Relaxed structures from a DFT study of these cases:
- H2 adsorbed on a full inhibitor layer of pivalic acid (bound by tBuCOOH → C5H9O* + O* + ½ H2; 2.6 per nm²) on bare Mo(110)
- the reaction C5H9O* + H2 → C5H10O + H* at a full inhibitor layer of pivalic acid (bound by tBuCOOH → C5H9O* + O* + ½ H2; 2.6 per nm²) on bare Mo(110)

They can include metastable forms and reference structures, such as a clean host or a free molecule. Learned potentials proposed many of the starting structures, and made any amorphous part.

A slab (C20H38Mo88O8), relaxed in r2SCAN+rVV10 with the first 44 atoms held:
154
Lattice="12.9631 0 0 -6.1003 11.8623 0 0 0 27.5" pbc="T T F"
Mo 6.482 0 6
Mo 9.15 0.539 6
Mo 11.819 1.078 6
Mo 1.525 1.618 6
Mo 4.194 2.157 6
Mo 6.863 2.696 6
Mo 9.532 3.235 6
Mo -0.762 3.774 6
Mo 1.906 4.314 6
Mo 4.575 4.853 6
Mo 7.244 5.392 6
Mo -3.05 5.931 6
Mo -0.381 6.47 6
Mo 2.288 7.01 6
Mo 4.957 7.549 6
Mo 7.625 8.088 6
Mo -2.669 8.627 6
Mo 0 9.166 6
Mo 2.669 9.706 6
Mo 5.338 10.245 6
Mo -4.957 10.784 6
Mo -2.288 11.323 6
Mo 0 0 8.223
Mo 2.669 0.539 8.223
Mo 5.338 1.078 8.223
Mo 8.007 1.618 8.223
Mo 10.676 2.157 8.223
Mo 0.381 2.696 8.223
Mo 3.05 3.235 8.223
Mo 5.719 3.774 8.223
Mo 8.388 4.314 8.223
Mo -1.906 4.853 8.223
Mo 0.763 5.392 8.223
Mo 3.431 5.931 8.223
Mo 6.1 6.47 8.223
Mo 8.769 7.01 8.223
Mo -1.525 7.549 8.223
Mo 1.144 8.088 8.223
Mo 3.813 8.627 8.223
Mo 6.482 9.166 8.223
Mo -3.813 9.706 8.223
Mo -1.144 10.245 8.223
Mo 1.525 10.784 8.223
Mo 4.194 11.323 8.223
Mo -0.789 3.774 10.431
Mo 4.602 4.877 10.446
Mo 7.216 5.406 10.393
Mo -0.376 6.457 10.422
Mo -0.002 9.168 10.446
Mo -2.284 11.303 10.44
Mo 6.488 0.026 10.457
Mo 9.16 0.549 10.48
Mo 11.834 1.077 10.462
Mo 1.536 1.627 10.473
Mo 4.204 2.167 10.474
Mo 6.878 2.726 10.471
Mo 9.534 3.24 10.475
Mo 1.921 4.328 10.452
Mo 9.897 5.945 10.482
Mo 2.318 7.034 10.493
Mo 4.958 7.572 10.488
Mo 7.636 8.105 10.491
Mo -2.66 8.629 10.463
Mo 2.653 9.728 10.489
Mo 5.354 10.261 10.452
Mo -4.945 10.802 10.467
Mo 12.951 0.015 12.599
Mo 5.307 1.013 12.569
Mo 0.459 2.74 12.596
Mo 3.103 3.269 12.633
Mo 5.818 3.758 12.644
Mo -1.785 4.871 12.632
Mo 0.723 5.351 12.563
Mo 6.145 6.489 12.644
Mo 8.736 7.014 12.598
Mo -1.488 7.55 12.615
Mo -1.143 10.262 12.637
Mo 2.719 0.534 12.666
Mo 8.073 1.634 12.749
Mo 10.663 2.247 12.656
Mo 8.443 4.422 12.666
Mo 3.443 5.886 12.662
Mo 1.131 8.038 12.663
Mo 3.878 8.782 12.698
Mo 6.457 9.256 12.659
Mo -3.766 9.75 12.677
Mo 1.545 10.707 12.661
Mo 4.247 11.482 12.651
O 6.383 2.145 13.807
O 1.839 6.438 13.804
O 8.743 0.04 13.866
O 2.247 9.199 13.871
O 1.07 1.193 14.059
O 4.579 7.08 14.056
O -3.11 8.123 14.07
C 2.039 2.208 14.197
C 5.48 8.143 14.234
C -2.061 9.06 14.214
O 10.834 3.563 14.273
C 9.456 3.655 14.358
H 3.152 4.511 15.303
H 0.291 10.124 15.326
H 7.488 9.579 15.359
H 4.295 3.154 15.492
H 7.132 4.509 15.506
H -1.047 11.282 15.478
H 0.688 4.155 15.629
H -0.056 7.703 15.598
H 6.025 10.558 15.567
C 2.198 2.585 15.671
C 5.685 8.414 15.724
C -1.65 9.193 15.682
H 7.024 2.773 15.811
C 3.348 3.577 15.841
C 9.055 3.556 15.841
C -0.646 10.334 15.849
H 7.352 7.023 15.867
C 6.546 9.659 15.912
H 9.083 1.379 15.951
H 0.043 2.548 16.006
H -1.654 7.031 15.97
H 3.808 9.495 15.956
H 3.409 0.837 16.108
C 7.556 3.681 16.084
H 9.415 5.686 16.12
C -0.992 7.881 16.136
C 0.89 3.22 16.162
H 5.776 6.3 16.228
H -3.417 10.357 16.177
H 10.646 2.139 16.304
C 6.384 7.199 16.345
H 3.677 7.764 16.281
H 1.675 0.603 16.4
C 9.566 2.233 16.43
H -2.119 4.678 16.419
C 4.322 8.637 16.394
C 2.497 1.316 16.475
C 9.761 4.736 16.537
H -3.582 8.624 16.506
C -2.892 9.468 16.535
H 3.464 3.832 16.898
H -0.406 10.462 16.908
H 6.792 9.79 16.969
H 7.377 3.885 17.143
H 0.959 3.441 17.231
H -0.764 7.934 17.205
H 6.549 7.365 17.413
H 2.645 1.568 17.528
H 9.343 2.202 17.5
H 4.471 8.828 17.46
H 9.525 4.722 17.604
H -2.598 9.639 17.573
H 11.885 0.586 18.033
H 12.572 0.627 18.311

A slab (C20H38Mo88O8), relaxed in r2SCAN+rVV10 with the first 44 atoms held:
154
Lattice="12.9631 0 0 -6.1003 11.8623 0 0 0 27.5" pbc="T T F"
Mo 6.482 0 6
Mo 9.15 0.539 6
Mo 11.819 1.078 6
Mo 1.525 1.618 6
Mo 4.194 2.157 6
Mo 6.863 2.696 6
Mo 9.532 3.235 6
Mo -0.762 3.774 6
Mo 1.906 4.314 6
Mo 4.575 4.853 6
Mo 7.244 5.392 6
Mo -3.05 5.931 6
Mo -0.381 6.47 6
Mo 2.288 7.01 6
Mo 4.957 7.549 6
Mo 7.625 8.088 6
Mo -2.669 8.627 6
Mo 0 9.166 6
Mo 2.669 9.706 6
Mo 5.338 10.245 6
Mo -4.957 10.784 6
Mo -2.288 11.323 6
Mo 0 0 8.223
Mo 2.669 0.539 8.223
Mo 5.338 1.078 8.223
Mo 8.007 1.618 8.223
Mo 10.676 2.157 8.223
Mo 0.381 2.696 8.223
Mo 3.05 3.235 8.223
Mo 5.719 3.774 8.223
Mo 8.388 4.314 8.223
Mo -1.906 4.853 8.223
Mo 0.763 5.392 8.223
Mo 3.431 5.931 8.223
Mo 6.1 6.47 8.223
Mo 8.769 7.01 8.223
Mo -1.525 7.549 8.223
Mo 1.144 8.088 8.223
Mo 3.813 8.627 8.223
Mo 6.482 9.166 8.223
Mo -3.813 9.706 8.223
Mo -1.144 10.245 8.223
Mo 1.525 10.784 8.223
Mo 4.194 11.323 8.223
Mo -0.789 3.775 10.432
Mo 4.602 4.877 10.447
Mo 7.217 5.406 10.394
Mo -0.376 6.457 10.423
Mo -0.001 9.168 10.447
Mo -2.283 11.303 10.439
Mo 6.488 0.026 10.457
Mo 9.16 0.55 10.479
Mo 11.834 1.078 10.462
Mo 1.537 1.628 10.472
Mo 4.205 2.167 10.474
Mo 6.878 2.726 10.472
Mo 9.535 3.241 10.474
Mo 1.922 4.329 10.453
Mo 9.897 5.945 10.482
Mo 2.318 7.034 10.494
Mo 4.957 7.572 10.488
Mo 7.636 8.105 10.49
Mo -2.66 8.629 10.463
Mo 2.653 9.728 10.489
Mo 5.354 10.26 10.451
Mo -4.945 10.802 10.465
Mo 12.949 0.015 12.596
Mo 5.307 1.014 12.569
Mo 0.459 2.74 12.597
Mo 3.102 3.269 12.635
Mo 5.818 3.759 12.645
Mo -1.784 4.871 12.633
Mo 0.724 5.351 12.565
Mo 6.144 6.491 12.645
Mo 8.736 7.014 12.598
Mo -1.488 7.551 12.616
Mo -1.142 10.262 12.636
Mo 4.245 11.482 12.65
Mo 2.719 0.533 12.663
Mo 8.072 1.634 12.749
Mo 10.663 2.248 12.656
Mo 8.443 4.423 12.667
Mo 3.444 5.887 12.664
Mo 1.131 8.038 12.664
Mo 3.879 8.782 12.698
Mo 6.458 9.257 12.656
Mo -3.767 9.75 12.674
Mo 1.546 10.707 12.661
O 6.382 2.146 13.807
O 1.839 6.437 13.809
O 8.743 0.041 13.866
O 2.247 9.199 13.872
O 1.069 1.184 14.055
O 4.577 7.087 14.06
O -3.11 8.123 14.07
C 2.039 2.199 14.196
C 5.485 8.145 14.232
C -2.066 9.065 14.213
O 10.837 3.563 14.275
C 9.46 3.661 14.359
H 3.14 4.5 15.298
H 7.525 9.545 15.348
H 0.286 10.14 15.322
H 4.289 3.149 15.494
H 7.135 4.525 15.496
H 6.083 10.558 15.54
H -1.058 11.292 15.476
H 0.661 4.115 15.631
H -0.05 7.723 15.574
C 2.196 2.569 15.67
C 5.695 8.426 15.719
C -1.65 9.199 15.679
H 7.025 2.79 15.81
C 3.339 3.569 15.841
C 9.057 3.571 15.841
C -0.653 10.345 15.846
H 7.327 6.996 15.877
H 3.85 9.561 15.941
C 6.584 9.653 15.897
H 9.085 1.394 15.958
H 0.046 2.498 16.01
H -1.637 7.035 15.964
H 3.422 0.829 16.096
C 7.557 3.7 16.079
H 9.421 5.702 16.107
C -0.98 7.892 16.124
C 0.88 3.186 16.165
H 5.734 6.315 16.247
H -3.42 10.349 16.194
H 10.644 2.154 16.323
H 3.668 7.836 16.267
H 1.692 0.582 16.396
C 9.563 2.25 16.439
H -2.116 4.692 16.416
C 6.364 7.201 16.353
C 4.337 8.688 16.383
C 2.509 1.3 16.469
C 9.764 4.754 16.531
H -3.573 8.613 16.511
C -2.888 9.461 16.541
H 1.751 6.316 16.658
H 3.451 3.832 16.896
H -0.411 10.472 16.905
H 6.829 9.789 16.954
H 7.375 3.91 17.137
H 0.948 3.411 17.232
H -0.737 7.943 17.189
H 1.764 6.3 17.401
H 6.534 7.374 17.419
H 4.485 8.875 17.45
H 2.659 1.55 17.522
H 9.33 2.222 17.507
H 9.524 4.747 17.598
H -2.589 9.626 17.579

A slab (C15H28Mo88O7), relaxed in r2SCAN+rVV10 with the first 44 atoms held:
138
Lattice="12.9631 0 0 -6.1003 11.8623 0 0 0 27.5" pbc="T T F"
Mo 6.482 0 6
Mo 9.15 0.539 6
Mo 11.819 1.078 6
Mo 1.525 1.618 6
Mo 4.194 2.157 6
Mo 6.863 2.696 6
Mo 9.532 3.235 6
Mo -0.762 3.774 6
Mo 1.906 4.314 6
Mo 4.575 4.853 6
Mo 7.244 5.392 6
Mo -3.05 5.931 6
Mo -0.381 6.47 6
Mo 2.288 7.01 6
Mo 4.957 7.549 6
Mo 7.625 8.088 6
Mo -2.669 8.627 6
Mo 0 9.166 6
Mo 2.669 9.706 6
Mo 5.338 10.245 6
Mo -4.957 10.784 6
Mo -2.288 11.323 6
Mo 0 0 8.223
Mo 2.669 0.539 8.223
Mo 5.338 1.078 8.223
Mo 8.007 1.618 8.223
Mo 10.676 2.157 8.223
Mo 0.381 2.696 8.223
Mo 3.05 3.235 8.223
Mo 5.719 3.774 8.223
Mo 8.388 4.314 8.223
Mo -1.906 4.853 8.223
Mo 0.763 5.392 8.223
Mo 3.431 5.931 8.223
Mo 6.1 6.47 8.223
Mo 8.769 7.01 8.223
Mo -1.525 7.549 8.223
Mo 1.144 8.088 8.223
Mo 3.813 8.627 8.223
Mo 6.482 9.166 8.223
Mo -3.813 9.706 8.223
Mo -1.144 10.245 8.223
Mo 1.525 10.784 8.223
Mo 4.194 11.323 8.223
Mo -0.791 3.773 10.435
Mo 4.595 4.871 10.444
Mo 7.214 5.404 10.406
Mo -2.666 8.633 10.436
Mo -0.001 9.176 10.445
Mo 5.356 10.259 10.449
Mo -2.274 11.305 10.422
Mo 6.494 0.028 10.462
Mo 9.163 0.549 10.477
Mo 11.833 1.077 10.455
Mo 1.537 1.628 10.471
Mo 4.203 2.165 10.48
Mo 6.874 2.722 10.474
Mo 9.536 3.248 10.48
Mo 1.921 4.328 10.451
Mo 9.892 5.944 10.47
Mo -0.382 6.468 10.451
Mo 2.316 7.033 10.492
Mo 4.96 7.572 10.492
Mo 7.631 8.095 10.472
Mo 2.654 9.727 10.494
Mo -4.94 10.798 10.46
Mo 12.93 0.016 12.593
Mo 5.327 0.98 12.584
Mo 10.67 2.251 12.643
Mo 0.462 2.736 12.602
Mo 3.091 3.254 12.638
Mo 5.791 3.747 12.645
Mo 0.752 5.356 12.589
Mo 6.146 6.476 12.637
Mo 8.778 7.059 12.58
Mo -1.498 7.548 12.602
Mo -3.778 9.711 12.57
Mo -1.135 10.219 12.566
Mo 4.243 11.483 12.65
Mo 2.736 0.503 12.658
Mo 8.453 4.418 12.662
Mo -1.826 4.904 12.687
Mo 3.448 5.903 12.665
Mo 1.134 8.063 12.687
Mo 3.892 8.797 12.687
Mo 6.502 9.23 12.674
Mo 1.536 10.718 12.685
Mo 8.075 1.643 12.757
O 6.378 2.153 13.809
H -0.884 6.084 13.817
O 1.853 6.463 13.82
O 8.748 0.062 13.873
O 2.272 9.215 13.87
O 1.097 1.132 14.043
O 4.584 7.115 14.058
C 2.057 2.153 14.192
C 5.519 8.141 14.234
O 10.886 3.516 14.291
C 9.527 3.711 14.347
H 4.264 3.298 15.386
H 2.946 4.504 15.402
H 7.176 4.633 15.386
H 7.713 9.307 15.464
H 6.386 10.491 15.453
C 2.279 2.446 15.674
C 5.732 8.428 15.72
H 7.061 2.915 15.783
C 3.303 3.567 15.841
C 9.091 3.695 15.823
H 0.549 3.764 15.799
H 3.755 0.864 15.915
C 6.742 9.559 15.906
H 4.005 9.749 15.887
H 9.114 1.521 15.993
C 7.586 3.838 16.018
H 9.473 5.834 16.03
H 7.225 6.87 15.955
H 2.09 0.347 16.236
H 0.199 2.076 16.207
H 3.64 8.054 16.217
C 2.799 1.17 16.35
C 0.942 2.871 16.295
H 5.568 6.326 16.272
C 4.391 8.835 16.346
H 10.652 2.293 16.423
H -2.079 4.823 16.371
C 6.265 7.158 16.39
C 9.567 2.39 16.477
C 9.802 4.894 16.48
H 3.485 3.749 16.904
H 6.897 9.743 16.973
H 7.378 4.101 17.059
H 2.949 1.35 17.417
H 1.08 3.1 17.355
H 4.529 9.017 17.415
H 9.273 2.386 17.53
H 9.557 4.914 17.545
H 6.413 7.335 17.458

A molecule (C5H10O), relaxed in r2SCAN+rVV10:
16
C5H10O
C -1.198 0.732 0.52
C -0.016 -0.063 -0.05
C 0.462 -1.122 0.932
C 1.117 0.904 -0.42
C -0.491 -0.699 -1.339
O -0.501 -1.877 -1.582
H -2.019 0.07 0.802
H -1.575 1.459 -0.203
H -0.879 1.278 1.409
H -0.341 -1.821 1.173
H 1.285 -1.7 0.512
H 0.803 -0.652 1.856
H 0.79 1.635 -1.163
H 1.438 1.45 0.469
H 1.978 0.367 -0.821
H -0.854 0.04 -2.095

A slab (C15H28Mo88O7), relaxed in r2SCAN+rVV10 with the first 44 atoms held:
138
Lattice="12.9631 0 0 -6.1003 11.8623 0 0 0 27.5" pbc="T T F"
Mo 6.482 0 6
Mo 9.15 0.539 6
Mo 11.819 1.078 6
Mo 1.525 1.618 6
Mo 4.194 2.157 6
Mo 6.863 2.696 6
Mo 9.532 3.235 6
Mo -0.762 3.774 6
Mo 1.906 4.314 6
Mo 4.575 4.853 6
Mo 7.244 5.392 6
Mo -3.05 5.931 6
Mo -0.381 6.47 6
Mo 2.288 7.01 6
Mo 4.956 7.549 6
Mo 7.625 8.088 6
Mo -2.669 8.627 6
Mo 0 9.166 6
Mo 2.669 9.706 6
Mo 5.338 10.245 6
Mo -4.956 10.784 6
Mo -2.288 11.323 6
Mo 0 0 8.223
Mo 2.669 0.539 8.223
Mo 5.338 1.078 8.223
Mo 8.007 1.618 8.223
Mo 10.676 2.157 8.223
Mo 0.381 2.696 8.223
Mo 3.05 3.235 8.223
Mo 5.719 3.774 8.223
Mo 8.388 4.314 8.223
Mo -1.906 4.853 8.223
Mo 0.763 5.392 8.223
Mo 3.431 5.931 8.223
Mo 6.1 6.47 8.223
Mo 8.769 7.01 8.223
Mo -1.525 7.549 8.223
Mo 1.144 8.088 8.223
Mo 3.813 8.627 8.223
Mo 6.482 9.166 8.223
Mo -3.813 9.706 8.223
Mo -1.144 10.245 8.223
Mo 1.525 10.784 8.223
Mo 4.194 11.323 8.223
Mo -0.786 3.778 10.435
Mo 4.6 4.872 10.441
Mo 7.214 5.403 10.403
Mo -0.378 6.472 10.443
Mo -2.663 8.625 10.45
Mo 0.004 9.176 10.442
Mo 5.357 10.259 10.448
Mo -2.278 11.307 10.425
Mo 6.495 0.027 10.46
Mo 9.164 0.549 10.479
Mo 11.836 1.077 10.459
Mo 1.535 1.631 10.473
Mo 4.203 2.164 10.477
Mo 6.877 2.721 10.474
Mo 9.534 3.244 10.479
Mo 1.917 4.334 10.455
Mo 9.891 5.945 10.469
Mo 2.316 7.031 10.495
Mo 4.957 7.57 10.489
Mo 7.626 8.091 10.475
Mo 2.658 9.727 10.496
Mo -4.939 10.801 10.46
Mo 12.943 0.014 12.592
Mo 5.334 0.994 12.582
Mo 10.676 2.25 12.642
Mo 0.464 2.736 12.601
Mo 3.095 3.261 12.632
Mo 5.8 3.747 12.642
Mo 0.735 5.355 12.578
Mo 6.144 6.468 12.64
Mo 8.758 7.046 12.596
Mo -1.524 7.571 12.599
Mo -3.769 9.714 12.608
Mo -1.12 10.268 12.557
Mo 2.737 0.508 12.665
Mo 8.46 4.412 12.66
Mo -1.818 4.907 12.654
Mo 3.441 5.897 12.664
Mo 1.11 8.051 12.691
Mo 3.882 8.786 12.69
Mo 6.476 9.235 12.664
Mo 1.542 10.715 12.686
Mo 4.246 11.48 12.651
Mo 8.077 1.63 12.76
H -3.11 8.169 13.731
O 6.39 2.159 13.814
O 1.841 6.449 13.813
O 8.757 0.057 13.878
O 2.26 9.209 13.87
O 1.092 1.145 14.047
O 4.58 7.107 14.055
C 2.065 2.157 14.19
C 5.525 8.127 14.232
O 10.917 3.552 14.27
C 9.553 3.73 14.339
H 4.282 3.28 15.386
H 2.982 4.504 15.396
H 7.198 4.617 15.392
H 7.725 9.273 15.489
H 6.407 10.464 15.458
C 2.284 2.456 15.672
C 5.735 8.407 15.72
H 7.116 2.898 15.786
C 3.325 3.563 15.838
C 9.131 3.714 15.818
H 0.578 3.804 15.784
H 3.734 0.854 15.927
C 6.751 9.531 15.918
H 4.016 9.738 15.885
H 9.197 1.543 15.994
C 7.625 3.83 16.022
H 9.482 5.861 16.003
H 7.218 6.84 15.958
H 2.061 0.365 16.249
H 0.196 2.123 16.193
H 3.638 8.044 16.205
C 0.952 2.905 16.286
H 5.556 6.303 16.264
C 4.393 8.82 16.341
C 2.782 1.177 16.358
H 10.72 2.346 16.421
H -2.055 4.873 16.355
C 6.257 7.131 16.389
C 9.634 2.421 16.476
C 9.824 4.93 16.463
H 3.505 3.745 16.901
H 6.89 9.716 16.986
H 7.417 4.087 17.064
H 1.085 3.134 17.346
H 2.933 1.363 17.425
H 4.527 8.995 17.411
H 9.34 2.415 17.529
H 9.581 4.96 17.528
H 6.4 7.304 17.459

A slab (C15H28Mo88O7), relaxed in r2SCAN+rVV10 with the first 44 atoms held:
138
Lattice="12.9631 0 0 -6.1003 11.8623 0 0 0 27.5" pbc="T T F"
Mo 6.482 0 6
Mo 9.15 0.539 6
Mo 11.819 1.078 6
Mo 1.525 1.618 6
Mo 4.194 2.157 6
Mo 6.863 2.696 6
Mo 9.532 3.235 6
Mo -0.762 3.774 6
Mo 1.906 4.314 6
Mo 4.575 4.853 6
Mo 7.244 5.392 6
Mo -3.05 5.931 6
Mo -0.381 6.47 6
Mo 2.288 7.01 6
Mo 4.957 7.549 6
Mo 7.625 8.088 6
Mo -2.669 8.627 6
Mo 0 9.166 6
Mo 2.669 9.706 6
Mo 5.338 10.245 6
Mo -4.957 10.784 6
Mo -2.288 11.323 6
Mo 0 0 8.223
Mo 2.669 0.539 8.223
Mo 5.338 1.078 8.223
Mo 8.007 1.618 8.223
Mo 10.676 2.157 8.223
Mo 0.381 2.696 8.223
Mo 3.05 3.235 8.223
Mo 5.719 3.774 8.223
Mo 8.388 4.314 8.223
Mo -1.906 4.853 8.223
Mo 0.763 5.392 8.223
Mo 3.431 5.931 8.223
Mo 6.1 6.47 8.223
Mo 8.769 7.01 8.223
Mo -1.525 7.549 8.223
Mo 1.144 8.088 8.223
Mo 3.813 8.627 8.223
Mo 6.482 9.166 8.223
Mo -3.813 9.706 8.223
Mo -1.144 10.245 8.223
Mo 1.525 10.784 8.223
Mo 4.194 11.323 8.223
Mo -0.785 3.777 10.434
Mo 4.599 4.872 10.44
Mo 7.216 5.407 10.406
Mo -0.385 6.467 10.443
Mo -2.665 8.619 10.441
Mo 0.001 9.168 10.435
Mo -2.279 11.298 10.431
Mo 6.497 0.03 10.463
Mo 9.164 0.553 10.479
Mo 11.835 1.077 10.457
Mo 1.527 1.629 10.467
Mo 4.205 2.159 10.484
Mo 6.872 2.722 10.476
Mo 9.536 3.247 10.482
Mo 1.92 4.33 10.453
Mo 9.892 5.943 10.468
Mo 2.314 7.029 10.494
Mo 4.955 7.573 10.49
Mo 7.629 8.095 10.473
Mo 2.654 9.728 10.495
Mo 5.353 10.26 10.451
Mo -4.944 10.799 10.464
Mo 12.931 0.011 12.607
Mo 5.336 0.988 12.596
Mo 10.671 2.259 12.643
Mo 0.478 2.719 12.594
Mo 3.095 3.261 12.626
Mo 5.796 3.744 12.646
Mo 0.734 5.342 12.584
Mo 6.147 6.47 12.64
Mo 8.776 7.065 12.597
Mo -1.531 7.551 12.574
Mo -3.82 9.697 12.581
Mo -1.156 10.215 12.572
Mo 4.245 11.493 12.648
Mo 2.737 0.513 12.7
Mo 8.45 4.428 12.666
Mo -1.809 4.915 12.66
Mo 3.453 5.897 12.661
Mo 1.103 8.043 12.687
Mo 3.877 8.784 12.688
Mo 6.486 9.222 12.677
Mo 1.544 10.715 12.677
Mo 8.072 1.639 12.759
O 6.395 2.164 13.821
O 1.845 6.445 13.806
H -1.831 11.71 13.762
O 8.744 0.051 13.875
O 2.253 9.203 13.859
O 1.011 1.171 14.081
O 4.578 7.102 14.06
C 2.051 2.117 14.191
C 5.513 8.129 14.237
O 10.889 3.563 14.27
C 9.518 3.702 14.344
H 3.37 4.302 15.232
H 4.424 2.878 15.449
H 7.177 4.578 15.441
H 7.711 9.277 15.494
H 6.391 10.466 15.468
C 2.297 2.452 15.662
H 0.891 4.115 15.702
C 5.723 8.406 15.726
H 7.08 2.854 15.808
C 3.51 3.369 15.796
C 9.106 3.647 15.826
C 6.736 9.532 15.925
H 4.002 9.733 15.891
H 3.421 0.627 16.04
H 9.138 1.471 15.966
H 7.208 6.838 15.955
H 0.159 2.546 16.081
C 7.603 3.775 16.051
H 9.483 5.785 16.061
C 1.051 3.161 16.213
H 3.627 8.037 16.209
H 5.547 6.302 16.268
C 4.38 8.815 16.347
H 1.688 0.489 16.386
C 2.551 1.154 16.439
H 10.687 2.24 16.358
C 9.604 2.334 16.447
H -2.065 4.773 16.388
C 6.248 7.13 16.391
C 9.815 4.84 16.498
H 3.654 3.65 16.843
H 6.878 9.714 16.994
H 7.413 4.016 17.1
H 1.179 3.36 17.28
H 4.513 8.989 17.418
H 2.745 1.387 17.489
H 9.344 2.316 17.509
H 6.396 7.301 17.46
H 9.571 4.846 17.563

A slab (C15H28Mo88O7), relaxed in r2SCAN+rVV10 with the first 44 atoms held:
138
Lattice="12.9631 0 0 -6.1003 11.8623 0 0 0 27.5" pbc="T T F"
Mo 6.482 0 6
Mo 9.15 0.539 6
Mo 11.819 1.078 6
Mo 1.525 1.618 6
Mo 4.194 2.157 6
Mo 6.863 2.696 6
Mo 9.532 3.235 6
Mo -0.762 3.774 6
Mo 1.906 4.314 6
Mo 4.575 4.853 6
Mo 7.244 5.392 6
Mo -3.05 5.931 6
Mo -0.381 6.47 6
Mo 2.288 7.01 6
Mo 4.956 7.549 6
Mo 7.625 8.088 6
Mo -2.669 8.627 6
Mo 0 9.166 6
Mo 2.669 9.706 6
Mo 5.338 10.245 6
Mo -4.956 10.784 6
Mo -2.288 11.323 6
Mo 0 0 8.223
Mo 2.669 0.539 8.223
Mo 5.338 1.078 8.223
Mo 8.007 1.618 8.223
Mo 10.676 2.157 8.223
Mo 0.381 2.696 8.223
Mo 3.05 3.235 8.223
Mo 5.719 3.774 8.223
Mo 8.388 4.314 8.223
Mo -1.906 4.853 8.223
Mo 0.763 5.392 8.223
Mo 3.431 5.931 8.223
Mo 6.1 6.47 8.223
Mo 8.769 7.01 8.223
Mo -1.525 7.549 8.223
Mo 1.144 8.088 8.223
Mo 3.813 8.627 8.223
Mo 6.482 9.166 8.223
Mo -3.813 9.706 8.223
Mo -1.144 10.245 8.223
Mo 1.525 10.784 8.223
Mo 4.194 11.323 8.223
Mo -0.785 3.776 10.435
Mo 4.598 4.872 10.443
Mo 7.216 5.404 10.404
Mo -0.384 6.47 10.444
Mo -2.666 8.619 10.448
Mo 0.005 9.178 10.441
Mo -2.276 11.304 10.429
Mo 6.497 0.027 10.459
Mo 9.165 0.552 10.482
Mo 11.836 1.076 10.456
Mo 1.536 1.634 10.469
Mo 4.203 2.164 10.476
Mo 6.874 2.719 10.473
Mo 9.537 3.245 10.481
Mo 1.92 4.331 10.455
Mo 9.889 5.942 10.468
Mo 2.312 7.032 10.494
Mo 4.957 7.574 10.488
Mo 7.625 8.092 10.471
Mo 2.656 9.728 10.497
Mo 5.355 10.259 10.45
Mo -4.941 10.796 10.464
Mo 12.927 0.022 12.592
Mo 5.343 1.004 12.581
Mo 10.679 2.257 12.648
Mo 0.477 2.728 12.592
Mo 3.102 3.251 12.638
Mo 5.805 3.756 12.641
Mo 0.732 5.344 12.582
Mo 6.15 6.471 12.639
Mo 8.78 7.064 12.601
Mo -1.539 7.544 12.563
Mo -3.802 9.698 12.59
Mo -1.129 10.254 12.586
Mo 2.757 0.511 12.696
Mo 8.451 4.418 12.666
Mo -1.808 4.91 12.658
Mo 3.452 5.9 12.661
Mo 1.11 8.048 12.691
Mo 3.877 8.785 12.686
Mo 6.486 9.229 12.676
Mo 1.529 10.714 12.687
Mo 4.241 11.483 12.65
Mo 8.085 1.642 12.757
O 6.39 2.162 13.813
O 1.844 6.447 13.805
H -2.753 10.801 13.768
O 8.744 0.055 13.876
O 2.259 9.206 13.867
O 1.054 1.161 14.057
O 4.575 7.111 14.061
C 2.057 2.141 14.196
C 5.521 8.126 14.235
O 10.871 3.567 14.274
C 9.501 3.703 14.354
H 4.306 3.201 15.392
H 3.05 4.473 15.361
H 6.459 10.445 15.448
H 7.152 4.543 15.455
H 7.752 9.225 15.474
C 2.276 2.458 15.674
C 5.745 8.403 15.721
H 7.079 2.818 15.825
C 3.355 3.529 15.827
C 9.095 3.638 15.836
H 0.621 3.872 15.753
H 7.189 6.799 15.949
C 6.786 9.506 15.908
H 4.052 9.768 15.881
H 3.671 0.816 15.974
H 9.16 1.462 15.967
C 7.591 3.748 16.065
H 9.43 5.781 16.095
H 0.172 2.211 16.177
H 3.644 8.084 16.22
H 1.979 0.385 16.281
C 0.955 2.965 16.269
H 5.518 6.308 16.279
C 4.414 8.847 16.344
C 2.724 1.176 16.387
H 10.696 2.255 16.366
H -2.089 4.797 16.375
C 6.242 7.118 16.391
C 9.612 2.331 16.453
C 9.793 4.837 16.51
H 3.531 3.731 16.887
H 6.937 9.692 16.975
H 7.401 3.988 17.115
H 1.086 3.201 17.327
H 4.557 9.032 17.412
H 2.868 1.376 17.452
H 9.35 2.304 17.514
H 6.403 7.292 17.457
H 9.574 4.823 17.581
